Crystal & Symmetry & System & Theory & Remark & Kink creation energy [meV] & Average distance between independent, thermally generated kinks as estimated at 25 °C [nm] & Average distance between independent, thermally generated kinks as estimated at 200 °C [nm] & Average distance between independent, thermally generated kinks as estimated at 400 °C [nm] \\
\hline
Ta & Im-3m, no. 229 & step kink (step edge ∥ [001]) on the (110) surface, calculated on vicinal (14 7 -1) with 7.0 Å wide terraces and a kink–kink distance of 11.5 Å, no reconstruction & DFT-PBEsol & the same calculation in r2SCAN+rVV10 missed its lab check & 279 & 8400 & 150 & 20 \\